Simulation summary

PET-OMat-S (machine-learned potential) predicts that Co1 Mn1 [P4/mmm] (remark: doubtful: the cell and its end members may not have kept one structure) has an alloy formation energy referenced to the Fm-3m phases of manganese and cobalt of -9.241 meV atom⁻¹.